Simulation summary

Task: estimate the r2SCAN meta-GGA result for Zr3Co3GaGe2 [P-62m].
Answer: volume 15.8 Å³/atom

Q: What does r2SCAN meta-GGA give for WMn [Pm-3m]?
A: The net moment is 0.67 μB/atom.